Computed values

| formula | system | theory | remark | result |
|---|---|---|---|---|
| otherwise Cl-covered Si(001)-2×1 | reaction NH3(g) → NH2* + H* (dissociative adsorption) at the two atoms of one dimer (bare Si and bare Si), 2.36 nm² cell | r2SCAN+rVV10 | not checked against measurements | E_ads before reaction (negative = bound) -1.97 eV; reaction energy relative to the separated reactants -2.65 eV |
| SiO2(101) surface (α-cristobalite) bearing 4.9 OH/nm² as single silanols | reaction O-H* + ZrCl4 → O-ZrCl3* + HCl (first ligand exchange), surface cell area 1.63 nm² | ωB97M-V//r2SCAN+rVV10 | not checked against measurements | reactant adsorption energy (negative if bound) -1.24 eV; ΔE_rxn from the separated reactants to the separated products -0.59 eV; E_rxn at the most stable site found (separated products vs. separated reactants) -0.74 eV; pre-desorption reaction energy, from separated reactants to adsorbed products -0.70 eV; energy required to desorb the gaseous product 0.11 eV |